Q: What does rev-vdW-DF2//r2SCAN+rVV10 give for the reaction HfCl4 → HfCl3* + Cl* at a full inhibitor layer of 1,2,4-triazole (bound by triazole → C2H3N3*; 2.7 per nm²), less one molecule per cell, on bare W(110) surface (lateral cell area: 1.48 nm²) (remark: not checked against measurements; an unconfirmed saddle)?
A: The transition-state energy (relative to the separated reactants) is -2.89 eV, the activation barrier (from the adsorbed state) is 0.15 eV and the shift of the transition-state energy by the inhibitor (inhibited less uninhibited surface, each at its best site) is -0.27 eV.

Task: estimate the ωB97M-V//r2SCAN+rVV10 result for the reaction O-H* + HfCp2Me2 → O-Hf(C5H5)2Me* + CH4 (HfCp2Me2 = bis(cyclopentadienyl)dimethylhafnium) at a full inhibitor layer of bis(dimethylamino)dimethylsilane (bound by SiMe2(NMe2)2 + H* → SiC4H12N* + C2H7N; 2.1 per nm²) on a-SiO2 (4.1 OH/nm²) (lateral cell area: 1.45 nm²) (remark: not checked against measurements; one patch of a glass that a learned potential made; the slab has a lower form).
Answer: transition-state energy (relative to the separated reactants) 0.49 eV, activation barrier (from the adsorbed state) 1.46 eV, shift of the transition-state energy by the inhibitor (inhibited less uninhibited surface, each at its best site) 1.15 eV, reaction energy (from the separated reactants to the adsorbed products) -1.36 eV and reaction energy (from the separated reactants to the separated products) -1.87 eV

Task: estimate the rev-vdW-DF2//r2SCAN+rVV10 result for the reaction Ru(EtCp)(dmpd) → Ru(EtCp)* + dmpd* (Ru(EtCp)(dmpd) = (2,4-dimethylpentadienyl)(ethylcyclopentadienyl)ruthenium) on bare Mo(110) surface (lateral cell area: 1.12 nm²) (remark: r2SCAN+rVV10 missed its lab check on barriers; a higher saddle may lie on the way).
Answer: transition-state energy (relative to the separated reactants) -2.69 eV and largest barrier from a minimum on the path itself 0.89 eV

Task: estimate the PBE0-D3(BJ) on r2SCAN+rVV10 geometries result for the reaction Si-O + H2O → Si-OH + H-O of one molecule with one Si-O bond in fluorosilicate glass (SiOF) with 7 atomic percent fluorine (model composition Si36F8O68) (attack at Si 4-fold coordinated by O, leaving O 2-fold coordinated by Si with a 123° bond angle, one 1.63 Å bond chosen for low TS and product energies) (remark: barely checked against measurements; the glass is a bond-switching model; probably about 0.2 eV too low, to judge by coupled cluster on molecules).
Answer: transition-state energy (relative to the free gas and the empty glass) 0.55 eV and activation barrier (from the molecule's lowest state beside the bond) 0.87 eV

Q: What does optB88-vdW//r2SCAN+rVV10 give for the reaction O-[C3H9Si]* + AlMe3 → O-AlMe2* + [C3H9Si]Me (AlMe3 = trimethylaluminium) at a full inhibitor layer of (dimethylamino)trimethylsilane (bound by SiMe3(NMe2) + H* → SiC3H9* + C2H7N; 2.7 per nm²), less one molecule per cell, on a-Al2O3 (7.2 OH/nm²) (lateral cell area: 1.11 nm²) (remark: not checked against measurements; from a constrained structure, not a true saddle; one patch of a glass that a learned potential made; the slab has a lower form)?
A: The transition-state energy (relative to the separated reactants) is 0.24 eV and the activation barrier (from the adsorbed state) is 2.08 eV.

Task: estimate the optB88-vdW//r2SCAN+rVV10 result for the reaction [C2H3O2]* + Ru(PhEt)(Et-chd) → [C2H3O2]Ru(PhEt)* + Et-chd (Ru(PhEt)(Et-chd) = (1-ethyl-1,4-cyclohexadiene)(ethylbenzene)ruthenium) at a full inhibitor layer of acetic acid (bound by AcOH → C2H3O2* + ½ H2; 7.6 per nm²), less one molecule per cell, on bare Ru(0001) (1.57 nm² cell) (remark: not checked against measurements; from a constrained structure, not a true saddle).
Answer: transition-state energy (relative to the separated reactants) 1.68 eV and activation barrier (from the adsorbed state) 2.48 eV

Task: estimate the rev-vdW-DF2//r2SCAN+rVV10 result for the reaction N-H* + HfCl4 → N-HfCl3* + HCl at a full inhibitor layer of butanal (bound by butanal → C4H8O*; 0.9 per nm²) on non-crystalline Si3N4 with 4.3 surface NH2 and 4.3 surface NH per square nanometer (lateral cell area: 1.16 nm²) (remark: not checked against measurements; from a constrained structure, not a true saddle; its edge-sharing tetrahedra may be unusually reactive; one patch of a glass that a learned potential made; the slab has a lower form).
Answer: transition-state energy (relative to the separated reactants) -0.99 eV, activation barrier (from the adsorbed state) 0.66 eV and shift of the transition-state energy by the inhibitor (inhibited less uninhibited surface, each at its best site) 0.08 eV

Q: What does PBE0-D3(BJ) on r2SCAN+rVV10 geometries give for the reaction Si-O + HF → Si-F + H-O of one molecule with one Si-O bond in porous organosilicate glass (SiCOH) with a CH3:Si ratio of 2:3 (Si27C18O45H54 model) (mean value for 3 representative bonds) (remark: barely checked against measurements; the glass is a bond-switching model; probably about 0.2 eV too low, to judge by coupled cluster on molecules)?
A: The transition-state energy (relative to the free gas and the empty glass) is 1.04 eV and the activation barrier (from the molecule's lowest state beside the bond) is 1.45 eV.

Task: estimate the ωB97M-V//r2SCAN+rVV10 result for the reaction Ru(tmm)(CO)3 → Ru(tmm)(CO)2* + CO (Ru(tmm)(CO)3 = tricarbonyl(trimethylenemethane)ruthenium) at a full inhibitor layer of acetic acid (bound by AcOH + OH* → C2H3O2* + H2O; 6.7 per nm²) on a-HfO2 (6.7 OH/nm²) (lateral cell area: 1.19 nm²) (remark: not checked against measurements; a structure isn't fully relaxed; a surface atom is drawn up, over an unknown barrier; from a constrained structure, not a true saddle; one patch of a glass that a learned potential made; other bonds change too).
Answer: transition-state energy (relative to the separated reactants) 4.08 eV, activation barrier (from the adsorbed state) 4.78 eV and shift of the transition-state energy by the inhibitor (inhibited less uninhibited surface, each at its best site) 3.37 eV

Q: What does HSE06-D3(BJ)//r2SCAN+rVV10 give for the reaction MoCl5 → MoCl4* + Cl* at a full inhibitor layer of butanethiol (bound by BuSH + OH* → C4H9S* + H2O; 2.7 per nm²), less one molecule per cell, on a-TiO2 (4.1 OH/nm²) (lateral cell area: 1.46 nm²) (remark: not checked against measurements; from a constrained structure, not a true saddle; one patch of a glass that a learned potential made; the top may be a constrained point on the way into the layer)?
A: The transition-state energy (relative to the separated reactants) is -0.74 eV and the shift of the transition-state energy by the inhibitor (inhibited less uninhibited surface, each at its best site) is 0.83 eV.

Task: estimate the optB88-vdW//r2SCAN+rVV10 result for the reaction Ru(EtCp)2 → C14H17Ru* + H* (by C-H scission; Ru(EtCp)2 = bis(ethylcyclopentadienyl)ruthenium) at a full inhibitor layer of acetylacetone (enol) (bound by Hacac → C5H7O2* + ½ H2; 2.7 per nm²) on bare Co(0001) surface (lateral cell area: 1.47 nm²) (remark: not checked against measurements; the inhibitors move aside, over an unknown barrier).
Answer: transition-state energy (relative to the separated reactants) 1.83 eV, activation barrier (from the adsorbed state) 2.78 eV, shift of the transition-state energy by the inhibitor (inhibited less uninhibited surface, each at its best site) 2.28 eV and reaction energy (from the separated reactants to the adsorbed products) 0.43 eV

Q: What does optB88-vdW//r2SCAN+rVV10 give for the reaction Hf(NMe2)4 → Hf(NMe2)3* + NMe2* (Hf(NMe2)4 = tetrakis(dimethylamido)hafnium) at a full inhibitor layer of 1,3-dimethylimidazol-2-ylidene (bound by IMe → C5H7N2* + ½ H2; 3.4 per nm²) on bare Cu(111) surface (lateral cell area: 1.48 nm²) (remark: not checked against measurements; from a constrained structure, not a true saddle; the inhibitors move aside, over an unknown barrier)?
A: The transition-state energy (relative to the separated reactants) is 2.88 eV and the activation barrier (from the adsorbed state) is 3.82 eV.

Q: What does r2SCAN+rVV10 give for the reaction [C2H3O2]* + Ru(EtCp)2 → EtCp* + [C2H3O2]Ru(EtCp)* (Ru(EtCp)2 = bis(ethylcyclopentadienyl)ruthenium) at a full inhibitor layer of acetic acid (bound by AcOH + OH* → C2H3O2* + H2O; 5.7 per nm²), less one molecule per cell, on (0001) surface of wurtzite CoO bearing 5.7 bridging OH groups per square nanometre, representing cobalt native oxide (lateral cell area: 1.40 nm²) (remark: not checked against measurements; from a constrained structure, not a true saddle)?
A: The transition-state energy (relative to the separated reactants) is 3.66 eV and the activation barrier (from the adsorbed state) is 4.50 eV.

Q: What does PBE0-D3(BJ) on r2SCAN+rVV10 geometries give for the reaction P=O + H2O → P(OH)-OH of one molecule with one P=O bond in phosphosilicate glass with one P to eight Si (modelled as Si32P4O74) (mean over 3 typical bonds) (remark: barely checked against measurements; the glass is a bond-switching model; probably about 0.2 eV too low, to judge by coupled cluster on molecules)?
A: The transition-state energy (relative to the free gas and the empty glass) is 1.19 eV and the activation barrier (from the molecule's lowest state beside the bond) is 1.66 eV.